Calculations on the indium gallium aluminum arsenide InGa2Al3As6 in #156 ((0001) biaxial strain, ε = +1.5%) with GFN1-xTB (tight binding) yield a ΔE vs. the undeformed cell of 3.658 meV per atom and a half-trace of the in-plane stress tensor (compression negative) of 1.656 GPa.

With MACE-MPA-0 (machine-learned potential), we obtain for Sr2Ca2Mg2AsP3 in Cm (+0.75% shear strain between [001] and [010]) a ΔE vs. the undeformed cell of 0.166 meV per atom and a shear component of the stress tensor of 0.283 GPa.

With DFT-PBEsol, we obtain for the indium tungsten oxide In6WO12 in #148 (-3.6% strain along [0001], no Poisson relaxation) a ΔE vs. the undeformed cell of 15.12 meV per atom and a longitudinal stress in uniaxial tension (+) or compression (−) of -11.41 GPa.

Calculations on the magnesium mercury zinc telluride MgHg3ZnTe5 in #160 (uniaxial strain ∥ [11-20]: -2.4%) with MACE-MPA-0 (machine-learned potential) yield a ΔE vs. the undeformed cell of 2.596 meV per atom and a longitudinal stress in uniaxial tension (+) or compression (−) of -0.990 GPa.

With PBEsol+D3(BJ), we obtain for CdZnTe2 in R3m (+6.75% shear strain between [1-100] and [0001]) a ΔE vs. the undeformed cell of 6.335 meV per atom and a shear component of the stress tensor of 0.992 GPa.

Calculations on In5NP4 in R3m (+3% uniaxial strain along [0001], other dimensions held) with HISS yield a ΔE vs. the undeformed cell of 10.87 meV per atom and a longitudinal stress in uniaxial tension (+) or compression (−) of 5.037 GPa.

Calculations on Al3GaC2O2 in #42 (+1.6% strain along [010], no Poisson relaxation) with DFT (LDA) yield a ΔE vs. the undeformed cell of 2.606 meV per atom and a longitudinal stress in uniaxial tension (+) or compression (−) of 4.619 GPa.

With r2SCAN+D3(BJ), we obtain for the zirconium titanium selenide ZrTiSe4 in #10 ((100) biaxial strain, ε = +3%) a ΔE vs. the undeformed cell of 17.65 meV per atom and a half-trace of the in-plane stress tensor (compression negative) of 3.827 GPa.

Calculations on BAl4As4Sb in I-4m2 (+4.5% shear strain between [100] and [001]) with r2SCAN+SOC yield a ΔE vs. the undeformed cell of 7.659 meV per atom and a shear component of the stress tensor of 2.456 GPa.

With DFT-PBEsol, we obtain for Ge3Si5 in #160 (uniaxial strain ∥ [0001]: +0.8%) a ΔE vs. the undeformed cell of 0.685 meV per atom and a longitudinal stress in uniaxial tension (+) or compression (−) of 1.306 GPa.

With MACE-MPA-0 (machine-learned potential), we obtain for In2Al5As4Bi3 in #160 (uniaxial strain ∥ [1-100]: -1.6%) a ΔE vs. the undeformed cell of 1.022 meV per atom and a longitudinal stress in uniaxial tension (+) or compression (−) of -0.720 GPa.

With MACE-MPA-0 (machine-learned potential), we obtain for D022 VAl3 ((110) biaxial strain, ε = +1%) a ΔE vs. the undeformed cell of 2.826 meV per atom and a half-trace of the in-plane stress tensor (compression negative) of 3.130 GPa.

With DFT-PBEsol, we obtain for open-framework Si (Si24) ((010) biaxial strain, ε = -0.5%) a ΔE vs. the undeformed cell of 0.607 meV per atom and a half-trace of the in-plane stress tensor (compression negative) of -0.862 GPa.

Calculations on stannite-type Cu2MnSnS4 ((110) biaxial strain, ε = +0.5%) with PET-OMat-S (machine-learned potential) yield a ΔE vs. the undeformed cell of 0.368 meV per atom and a half-trace of the in-plane stress tensor (compression negative) of 0.567 GPa.

With PET-OMat-S (machine-learned potential), we obtain for InAlS3 in R3c (-4.5% uniaxial strain along [0001]) a ΔE vs. the undeformed cell of 12.72 meV per atom and a longitudinal stress in uniaxial tension (+) or compression (−) of -4.503 GPa.

With EAM (force field), we obtain for the Cu-Al compound CuAl in #221 ((001) plane strained biaxially by +2.4%, remaining dimensions unchanged) a ΔE vs. the undeformed cell of 27.16 meV per atom and a half-trace of the in-plane stress tensor (compression negative) of 14.02 GPa.

With DFT-PBEsol, we obtain for ZrMo2O8 in Pmn21 (-1% uniaxial strain along [010]) a ΔE vs. the undeformed cell of 0.246 meV per atom and a longitudinal stress in uniaxial tension (+) or compression (−) of -0.428 GPa.

With vdW-DF3-opt1, we obtain for the sodium iron sulfide NaFeS3 in #148 ((0001) biaxial strain, ε = +2%) a ΔE vs. the undeformed cell of 5.965 meV per atom and a half-trace of the in-plane stress tensor (compression negative) of 2.479 GPa.

Calculations on the silver aluminum sulfide AgAlS2 in #166 ((0001) biaxial strain, ε = -1%) with rev-vdW-DF2 yield a ΔE vs. the undeformed cell of 1.860 meV per atom and a half-trace of the in-plane stress tensor (compression negative) of -1.445 GPa.

Calculations on the tin silicide SnSi7 in #115 ((001) biaxial strain, ε = +1%) with DFT-PBEsol yield a ΔE vs. the undeformed cell of 1.904 meV per atom and a half-trace of the in-plane stress tensor (compression negative) of 1.435 GPa.

Calculations on AlBN2 in #31 ((100) biaxial strain, ε = +1%) with DFT-PBEsol yield a ΔE vs. the undeformed cell of 3.089 meV per atom and a half-trace of the in-plane stress tensor (compression negative) of 6.234 GPa.

Calculations on GaAlN2 in P-4m2 (+1.6% biaxial strain in the (001) plane, other dimensions held) with DFT (LDA) yield a ΔE vs. the undeformed cell of 6.851 meV per atom and a half-trace of the in-plane stress tensor (compression negative) of 6.915 GPa.

Calculations on the yttrium scandium indium nitride YScIn2N4 in #12 ((001) biaxial strain, ε = -1.2%) with MACE-MPA-0 (machine-learned potential) yield a ΔE vs. the undeformed cell of 2.850 meV per atom and a half-trace of the in-plane stress tensor (compression negative) of -2.987 GPa.

Calculations on In5AlAs2Sb4 in #156 ((0001) biaxial strain, ε = -1%) with SCAN+rVV10 yield a ΔE vs. the undeformed cell of 2.370 meV per atom and a half-trace of the in-plane stress tensor (compression negative) of -1.039 GPa.

With DFT-r2SCAN, we obtain for InGaPSb in #25 ((100) plane strained biaxially by +3%, remaining dimensions unchanged) a ΔE vs. the undeformed cell of 20.33 meV per atom and a half-trace of the in-plane stress tensor (compression negative) of 3.838 GPa.

Calculations on NbRh2Hg in I4/mmm (-2% biaxial strain in the (001) plane) with SevenNet-l3i5 (machine-learned potential) yield a ΔE vs. the undeformed cell of 2.630 meV per atom and a half-trace of the in-plane stress tensor (compression negative) of -1.514 GPa.

With DFT-r2SCAN, we obtain for Ca5B3O9F in #8 (uniaxial strain ∥ [010]: -1.5%) a ΔE vs. the undeformed cell of 1.155 meV per atom and a longitudinal stress in uniaxial tension (+) or compression (−) of -1.955 GPa.

With DFT-r2SCAN, we obtain for the cesium yttrium mercury fluoride CsYHgF6 in #149 (uniaxial strain ∥ [0001]: +1%) a ΔE vs. the undeformed cell of 0.092 meV per atom and a longitudinal stress in uniaxial tension (+) or compression (−) of 0.130 GPa.

With PET-MAD-S 1.6 (machine-learned potential), we obtain for chalcopyrite CuInS2 ((001) biaxial strain, ε = -3%) a ΔE vs. the undeformed cell of 7.623 meV per atom and a half-trace of the in-plane stress tensor (compression negative) of -2.061 GPa.

With rSCAN, we obtain for AlPS4 in #82 ((001) biaxial strain, ε = +0.5%) a ΔE vs. the undeformed cell of 0.054 meV per atom and a half-trace of the in-plane stress tensor (compression negative) of 0.112 GPa.

Calculations on fergusonite LuNbO4 (uniaxial strain ∥ [100]: +2.4%) with DFT-r2SCAN yield a ΔE vs. the undeformed cell of 1.730 meV per atom and a longitudinal stress in uniaxial tension (+) or compression (−) of 1.440 GPa.

Calculations on the sodium silver chloride Na2AgCl3 in #71 ((001) plane strained biaxially by +2%, remaining dimensions unchanged) with PBEsol+D3(BJ) yield a ΔE vs. the undeformed cell of 3.731 meV per atom and a half-trace of the in-plane stress tensor (compression negative) of 1.588 GPa.